Q: What does DFT-r2SCAN give for Ca$_3$Mg$_{11}$ (Immm, no. 71)?
A: The shear modulus G is 12.3 GPa, the modulus of elasticity is 32.6 GPa, the lateral contraction ratio ν is 0.32, the mass per unit volume is 1.68 g/cc, the B is 30.5 GPa and the universal elastic anisotropy index is 1.8.

Q: What does DFT-r2SCAN give for GaGeS$_{16}$V$_8$ (P$\bar{4}$m2, no. 115)?
A: The energy above hull (E$_{hull}$) is 2 meV per atom, the cohesive energy is 4.60 eV atom⁻¹ and the mass per unit volume is 3.81 g/cc.

Task: estimate the DFT-r2SCAN result for Cu$_{10}$ScZr (Pmmm, no. 47).
Answer: plasma frequency ω$_p$ 4.40 eV, v$_F$,rms 3.62 ×10⁵ m/s, ρλ 10.3 ×10⁻¹⁶ Ω m², lowest plasma frequency ω$_p$ 3.58 eV, Drude plasma energy (maximum over directions) 5.55 eV and product of bulk resistivity and mean free path (ρ$_{0λ}$) along the optimal axis 6.81 ×10⁻¹⁶ Ω m²

Task: estimate the r2SCAN+U+rVV10 result for CoCsI$_4$Na (P2$_1$/m, no. 11).
Answer: energy above hull (E$_{hull}$) 20 meV per atom, mass per unit volume 4.26 g/cc and ΔH$_f$ (incl. SOC) -1.039 eV atom⁻¹